ωB97M-V/SMD//B3LYP-D4 predicts that Si–Sn bond cleavage in Si(OH)3-SnH3 (a cluster model of SiGeSn) by HF2⁻ in aqueous solution (plus 3 explicit H2O, etchant conc. 1 M, proceeding associatively) (remark: this method missed its lab check) has a Gibbs energy of activation at 25 °C taken as the largest increase from the reactants or any preceding minimum of 38.5 kJ/mol, a base-10 logarithm of the per-bond Eyring rate in s⁻¹ at 25 °C and an etchant concentration of 1 mol L⁻¹ of 6.0 and a common logarithm of the per-bond second-order rate constant k_2 in L mol⁻¹ s⁻¹ (Eyring theory, 25 °C, infinite dilution) of 6.0.
ωB97M-V/SMD//B3LYP-D4 gives the aqueous cleavage of the In-Sb bond of In(OH)2(H2O)-SbH2 (a cluster model of InSb) by water (3 further explicit waters, in pure water, hydrolysis) (remark: this method missed its lab check; the metal has fewer neighbors than in many solids, so may react far more easily than its film; the metal may hold too few waters; ωB97M-V's barriers on metals are below measured ones) a Gibbs energy of activation at 25 °C taken as the largest increase from the reactants or any preceding minimum of 129.9 kJ/mol and a log10(k_Eyring/s⁻¹) per bond at 25 °C in pure water of -10.0.
DLPNO-CCSD(T)/CBS//B3LYP-D4 plus ωB97M-V/SMD solvation gives aqueous Si–Si hydrolysis of the silicon model cluster SiH2(OH)–SiH2SiH3 (associative reaction in pure water with 3 more waters included explicitly, alternative to the lowest route found) (remark: this method missed its lab check) a Gibbs energy of activation at 25 °C taken as the largest increase from the reactants or any preceding minimum of 113.4 kJ/mol.
ωB97M-V/SMD//B3LYP-D4 predicts that the aqueous cleavage of the Si-Si bond of SiH2(OH)-Si(OH)3 (a cluster model of silicon) by HF (3 further explicit waters, etchant at 1 mol/L, associative path) (remark: this method missed its lab check) has a Gibbs free energy barrier at 25 °C (largest rise from the reactants or any preceding minimum, including off-path minima) of 86.1 kJ/mol, a base-10 logarithm of the per-bond Eyring rate in s⁻¹ at 25 °C and an etchant concentration of 1 mol L⁻¹ of -2.3 and a common logarithm of the per-bond second-order rate constant k_2 in L mol⁻¹ s⁻¹ (Eyring theory, 25 °C, infinite dilution) of -1.7.
ωB97M-V/C-PCM//B3LYP-D4 predicts that the oxidation of the Ge–Si bond in the SiGe cluster model Ge(SiH3)(OH)2-SiH3 by HO2⁻ in water (1 further explicit water, etchant at 1 mol/L, multistep oxidation) (remark: this method missed its lab check; with so few waters the separated reactants lie too high, so the etchant seems too reactive; ωB97M-V's barriers for Ge and SiGe are far above those from measured etch rates) has a Gibbs energy of activation at 25 °C taken as the largest increase from the reactants or any preceding minimum of 44.2 kJ/mol and a base-10 logarithm of the per-bond Eyring rate in s⁻¹ at 25 °C and an etchant concentration of 1 mol L⁻¹ of 5.1.
r2SCAN-D4/SMD//B3LYP-D4 predicts that the aqueous cleavage of the Si-O bond of Si(OH)2-O in the ring Si(OH)2O(Si(OH)2O)3 (a cluster model of SiO2) by OH⁻ (3 further explicit waters, etchant at 1 mol/L, associative path) (remark: this method missed its lab check) has a Gibbs energy of activation at 25 °C taken as the largest increase from the reactants or any preceding minimum of 56.0 kJ/mol and a base-10 logarithm of the per-bond Eyring rate in s⁻¹ at 25 °C and an etchant concentration of 1 mol L⁻¹ of 3.0.
ωB97M-V/SMD//B3LYP-D4 gives the aqueous cleavage of the Si-F bond of Si(OSiH3)(OH)2-F (a cluster model of fluorinated SiO2) by water (helped by HF) (3 further explicit waters, etchant at 1 mol/L, associative path) (remark: this method missed its lab check) a Gibbs energy of activation at 25 °C taken as the largest increase from the reactants or any preceding minimum of 75.3 kJ/mol, a base-10 logarithm of the per-bond Eyring rate in s⁻¹ at 25 °C and an etchant concentration of 1 mol L⁻¹ of -0.4 and a common logarithm of the per-bond second-order rate constant k_2 in L mol⁻¹ s⁻¹ (Eyring theory, 25 °C, infinite dilution) of -0.4.
PBE0-D3(BJ)/SMD//B3LYP-D4 gives aqueous-phase OH⁻-induced Zn–O cleavage of Zn(OH)(H2O)2–OSn(OH)3 (a cluster representing an oxide of In, Ga, Zn or Sn, such as IGZO or ITO) (reactants plus 3 explicit H2O, etchant conc. 1 M, hydrolysis route) (remark: this method missed its lab check; the metal has fewer neighbors than in many solids, so may react far more easily than its film; the metal may hold too few waters; ωB97M-V's barriers on metals are below measured ones; forms with a further bridge, which can be much lower, were left out) a Gibbs energy of activation at 25 °C taken as the largest increase from the reactants or any preceding minimum of 57.1 kJ/mol and a base-10 logarithm of the per-bond Eyring rate in s⁻¹ at 25 °C and an etchant concentration of 1 mol L⁻¹ of 2.8.
r2SCAN-D4/SMD//B3LYP-D4 predicts that the aqueous cleavage of the Ge-O bond of GeCl(OH)2-OGeH3 (a cluster model of GeO2) by H3PO4 (3 further explicit waters, etchant at 1 mol/L, associative path) (remark: this method missed its lab check; rough, as its top isn't a saddle) has a Gibbs energy of activation at 25 °C taken as the largest increase from the reactants or any preceding minimum of 29.7 kJ/mol and a base-10 logarithm of the per-bond Eyring rate in s⁻¹ at 25 °C and an etchant concentration of 1 mol L⁻¹ of 7.6.
LC-ωPBE-D3(BJ)/SMD//B3LYP-D4 predicts that the breaking of the Si-N bond by HF2⁻(aq) in SiN_x modeled as the cluster Si(NH2)3-N(SiH3)2 (plus 3 explicit H2O, etchant conc. 1 M, proceeding associatively) (remark: this method missed its lab check; probably overstates the barrier, as another protonated group would leave first; ωB97M-V's Si-N barriers are far below those from measured etch rates) has a Gibbs energy of activation at 25 °C taken as the largest increase from the reactants or any preceding minimum of 93.4 kJ/mol and a base-10 logarithm of the per-bond Eyring rate in s⁻¹ at 25 °C and an etchant concentration of 1 mol L⁻¹ of -3.6.
ωB97M-V/SMD//B3LYP-D4 predicts that H3PO4-induced gallium–nitrogen bond cleavage in [Ga(OH)3–NH2]⁻(aq) (a molecular model of GaN under basic conditions) (3 additional explicit waters, etchant concentration 1 mol/L, via initial coordination of the entering group to the metal) (remark: this method missed its lab check; the metal has fewer neighbors than in many solids, so may react far more easily than its film; the metal may hold too few waters; ωB97M-V's barriers on metals are below measured ones) has a Gibbs energy of activation at 25 °C taken as the largest increase from the reactants or any preceding minimum of 33.4 kJ/mol and a base-10 logarithm of the per-bond Eyring rate in s⁻¹ at 25 °C and an etchant concentration of 1 mol L⁻¹ of 6.9.
ωB97M-V/SMD//B3LYP-D4 gives the aqueous cleavage of the Ge-O bond of Ge(OH)3-OGeH3 (a cluster model of GeO2) by water (3 further explicit waters, in pure water, an alternative to the lowest path found, associative path) (remark: this method missed its lab check) a Gibbs energy of activation at 25 °C taken as the largest increase from the reactants or any preceding minimum of 68.4 kJ/mol.